formula & space group & case & method & remark & result \\
\hline
Rb3Pr3P4S16 & P-1 & Zr on Pr's site, site 2i at 0.27 0.98 0.53 & r2SCAN+rVV10 with HSE06 band edges & 4f levels left out & (1+/0) CTL above the VBM 2.09 eV; (1+/0) CTL below the CBM 1.18 eV; (0/1-) CTL above the VBM 3.07 eV; (0/1-) CTL below the CBM 0.20 eV \\
anti-CdCl2-type Cs2O & R-3m & O vacancy & DFT-HSE06 & further charges may be stable & (2+/1+) CTL above the VBM 1.24 eV; (2+/1+) CTL below the CBM 1.02 eV \\
CuY$_3$SiS$_7$ & P6$_3$ & antisite Si on the Cu sublattice & DFT-HSE06 & - & (3+/2+) CTL above the VBM 0.87 eV; (3+/2+) CTL below the CBM 1.88 eV; (2+/1+) CTL above the VBM 1.53 eV; (2+/1+) CTL below the CBM 1.22 eV; (1+/1-) CTL above the VBM 2.57 eV; (1+/1-) CTL below the CBM 0.18 eV \\
Zr$_3$O$_3$N$_2$ & Cmcm & Cl incorporated on the O sublattice, 8f lattice site located at 0, 0.04, 0.12 & DFT-HSE06 & - & (1+/0) CTL above the VBM 3.57 eV; (1+/0) CTL below the CBM 0.51 eV; (0/1-) CTL above the VBM 3.78 eV; (0/1-) CTL below the CBM 0.30 eV \\
ScCuSb$_2$S$_5$ & Cmc2$_1$ & S vacancy, Wyckoff site 4a, x = 0, y = 0.15, z = 0.43 & r2SCAN+rVV10 with HSE06 band edges & further charges may be stable & (2+/0) CTL above the VBM 0.70 eV; (2+/0) CTL below the CBM 0.87 eV \\
LaBa$_2$SbO$_6$ & R-3 & Sb vacancy & DFT-HSE06 & - & (3+/2+) CTL above the VBM 1.31 eV; (3+/2+) CTL below the CBM 4.54 eV; (2+/1+) CTL above the VBM 1.47 eV; (2+/1+) CTL below the CBM 4.39 eV; (1+/1-) CTL above the VBM 2.06 eV; (1+/1-) CTL below the CBM 3.79 eV \\
lithium carbodiimide (Li$_2$CN$_2$) & I4/mmm & Pr incorporated on the Li sublattice & r2SCAN with HSE06 band edges & 4f levels left out & (2+/1+) CTL above the VBM 2.55 eV; (2+/1+) CTL below the CBM 2.34 eV; (1+/0) CTL above the VBM 3.11 eV; (1+/0) CTL below the CBM 1.78 eV; (0/1-) CTL above the VBM 4.70 eV; (0/1-) CTL below the CBM 0.19 eV \\
calcium fluoride (CaF$_2$) & Fm-3m & Na incorporated on the Ca sublattice next to a Ca vacancy & PBE0 & Na_Ca–v_Ca(-3) may not be converged & (2-/3-) CTL above the VBM 3.13 eV \\
Mg$_3$CaSiN$_4$ & I4$_1$/a & N vacancy, 16f lattice site located at 0.1, 0.42, 0.45 & DD-RSH-CAM & further charges may be stable & (3+/2+) CTL above the VBM 1.06 eV; (3+/2+) CTL below the CBM 3.30 eV; (2+/1+) CTL above the VBM 1.48 eV; (2+/1+) CTL below the CBM 2.87 eV; (1+/0) CTL above the VBM 3.99 eV; (1+/0) CTL below the CBM 0.37 eV \\
CsTmZnSe3 & Cmcm & Se vacancy, site 8f at 0 0.38 0.56 & DD-RSH-CAM & further charges may be stable; 4f levels left out & (2+/1+) CTL above the VBM 1.65 eV; (2+/1+) CTL below the CBM 2.01 eV; (1+/0) CTL above the VBM 1.82 eV; (1+/0) CTL below the CBM 1.84 eV \\
BaIn2O4 & P21/m & interstitial Ba & DFT-HSE06 & further charges may be stable & (2+/1+) CTL above the VBM 3.58 eV; (2+/1+) CTL below the CBM 0.12 eV; (1+/0) CTL above the VBM 3.67 eV; (1+/0) CTL below the CBM 0.03 eV \\
chalcopyrite beryllium silicon nitride & I-42d & H in an interstitial position & DFT-HSE06 & - & (1+/1-) CTL above the VBM 3.71 eV; (1+/1-) CTL below the CBM 1.16 eV \\
Cs2PtC2 & P-3m1 & Cs vacancy & r2SCAN with HSE06 band edges & - & (0/1-) CTL above the VBM 0.05 eV; (0/1-) CTL below the CBM 1.88 eV \\
NbCu$_3$Se$_2$S$_2$ & Cmm2 & Se vacancy & DFT-HSE06 & - & (1+/0) CTL above the VBM 0.91 eV; (1+/0) CTL below the CBM 1.41 eV; (0/1-) CTL above the VBM 2.28 eV; (0/1-) CTL below the CBM 0.04 eV \\
Pb$_3$GeO$_5$ & P2$_1$ & Al incorporated on the Ge sublattice & r2SCAN with HSE06 band edges & further charges may be stable & (0/1-) CTL above the VBM 0.63 eV; (0/1-) CTL below the CBM 2.67 eV \\
Sc2Se3 & C2/m & Zn on Sc's site, site 4g at 0 0.33 0 & r2SCAN with HSE06 band edges & - & (0/1-) CTL above the VBM 0.01 eV; (0/1-) CTL below the CBM 1.39 eV \\
BaCuSeF & P4/nmm & F vacancy & r2SCAN with HSE06 band edges & - & (1+/0) CTL above the VBM 1.67 eV; (1+/0) CTL below the CBM 0.88 eV \\
ordered Ga$_{0.5}$Al$_{0.5}$N & Pmc2$_1$ & Ga vacancy & r2SCAN with HSE06 band edges & - & (2-/3-) CTL above the VBM 3.06 eV; (2-/3-) CTL below the CBM 1.32 eV \\
zinc-blende indium(III) nitride & - & Zr incorporated on the In sublattice & r2SCAN with HSE06 band edges & further charges may be stable; Its formation energy is below zero at every Fermi level, so either the crystal takes up this defect in bulk, or a competing phase that would limit it isn't listed & (1+/0) CTL above the VBM 0.46 eV; (1+/0) CTL below the CBM 0.01 eV \\
tialite (aluminium titanate) & - & Nb incorporated on the Ti sublattice & DFT-HSE06 & further charges may be stable & (1+/0) CTL above the VBM 3.88 eV; (1+/0) CTL below the CBM 0.87 eV \\
ordered GaAs$_{0.875}$P$_{0.125}$ & F-43m & C incorporated on the P sublattice & r2SCAN with HSE06 band edges & - & (0/1-) CTL above the VBM 0.03 eV; (0/1-) CTL below the CBM 1.46 eV \\
tin(IV) sulfite (Sn(SO$_3$)$_2$) & P2$_1$/c & Cr incorporated on the Sn sublattice & r2SCAN with HSE06 band edges & further charges may be stable & (0/1-) CTL above the VBM 1.45 eV; (0/1-) CTL below the CBM 2.93 eV \\
CaGa2O4 & Pna21 & interstitial H & DD-RSH-CAM & - & (1+/1-) CTL above the VBM 5.79 eV; (1+/1-) CTL below the CBM 0.96 eV \\
Be2GeSiP4 & I-4 & Al on Be's site, site 2c at 0 0.5 0.25 & DFT-HSE06 & - & (1+/0) CTL above the VBM 1.53 eV; (1+/0) CTL below the CBM 0.04 eV \\
bixbyite yttrium(III) oxide & - & O vacancy next to H in an interstitial position & DFT-HSE06 & - & (1-/2-) CTL above the VBM 5.58 eV; (1-/2-) CTL below the CBM 0.08 eV \\
Cd$_2$OSe & I-42d & N incorporated on the O sublattice & DFT-HSE06 & further charges may be stable & (0/1-) CTL above the VBM 0.73 eV; (0/1-) CTL below the CBM 0.11 eV \\
Ag2ZnSiSe4 & I-4 & Ag on Zn's site & r2SCAN with HSE06 band edges & - & (0/1-) CTL above the VBM 0.34 eV; (0/1-) CTL below the CBM 1.63 eV \\
defect chalcopyrite zinc gallium telluride & I-4 & antisite Te on the Ga sublattice, 2c lattice site at (0, 0.5, 0.25) in reduced coordinates & r2SCAN+rVV10 with HSE06 band edges & - & (1+/0) CTL above the VBM 0.58 eV; (1+/0) CTL below the CBM 1.22 eV; (0/1-) CTL above the VBM 1.03 eV; (0/1-) CTL below the CBM 0.77 eV; (1-/2-) CTL above the VBM 1.55 eV; (1-/2-) CTL below the CBM 0.25 eV \\
CuCaSF & P4/nmm & Mg incorporated on the Cu sublattice & r2SCAN with HSE06 band edges & further charges may be stable & (1+/1-) CTL above the VBM 2.74 eV; (1+/1-) CTL below the CBM 0.15 eV \\
ZnCd$_2$Se$_3$ & Imm2 & antisite Se on the Cd sublattice & DFT-HSE06 & - & (2+/1+) CTL above the VBM 0.08 eV; (2+/1+) CTL below the CBM 1.63 eV; (1+/0) CTL above the VBM 0.43 eV; (1+/0) CTL below the CBM 1.28 eV \\
silver tetrathiophosphate (Ag$_3$PS$_4$) & Pmn2$_1$ & N incorporated on the S sublattice, Wyckoff site 2a, x = 0, y = 0.08, z = 0.6 & r2SCAN with HSE06 band edges & - & (1+/0) CTL above the VBM 0.04 eV; (1+/0) CTL below the CBM 2.20 eV; (0/1-) CTL above the VBM 0.04 eV; (0/1-) CTL below the CBM 2.20 eV \\
PdCa$_2$O$_4$ & Pbam & Nd incorporated on the Ca sublattice & DD-RSH-CAM & further charges may be stable; 4f levels left out & (1+/0) CTL above the VBM 2.14 eV; (1+/0) CTL below the CBM 1.37 eV \\